DFT results

compound	space group	case	method	remark	E_vac − E_CBM [eV]	measured
In3PAsSb	P3m1	(11-20) surface, 4.4-Å-thick slab	DFT-PBEsol	-	3.67	-
monoclinic HfO2	P21/c	(010) surface, 7.7 Å film	DFT-PBE	-	1.70	HfO2 (phase not stated): electron affinity = 2.5 eV
lead cadmium iodide PbCdI4	P2/m	two-dimensional structure, 1L	hybrid DFT (HSE06)	-	3.50	-
BAlNP	R3m	(11-20) surface, 4.7-Å-thick slab	HSE06@PBE	-	4.32	-
tin oxide SnO2	P3121	(0001) surface, 12.8-Å-thick slab	HSE06@PBE	-	5.82	SnO2 (P42/mnm): electron affinity = 5 eV
lead zinc oxide PbZnO2	P4mm	two-dimensional structure, 1L	DFT-PBE	doubtful	2.48	-
MgSn2GeO4	Pm	sheet, 2 layers	DFT (LDA)	doubtful	3.04	-
GeBiSbTeSe3	-	two-dimensional structure	DFT-PBE	doubtful	4.72	-
lead oxide PbO	Pmn21	two-dimensional structure, 3 ML	HSE06@PBE	-	2.65	-
BiTeCl	P63mc	two-dimensional structure, 2 ML	DFT (LDA)	doubtful	6.11	-
WMoSe3Te	Pmc21	sheet, 2 layers	optB88-vdW	doubtful	4.48	-
WS2	-	sheet	HSEsol	-	3.65	-
scandium aluminum nitride Sc3AlN4	R-3m	(11-20) surface, 6.2-Å-thick slab	r²SCAN+D3(BJ)-ATM	-	2.30	-
Mg3P2	P-3m1	(11-20) surface, 10.3 Å film	HSE06@PBE	-	3.26	-
InGaSSe	P63mc	two-dimensional structure, 4 ML	RPBE+D3	doubtful	4.54	-
tin germanide SnGe	P3m1	(11-20) surface, 4.3 Å thick hydrogen-passivated film	PBEsol+D3(BJ)	-	3.41	-